ZrPt$_{8}$ [I4/mmm] was studied in r2SCAN meta-GGA, where its net spin moment equals 0.00 μB per atom.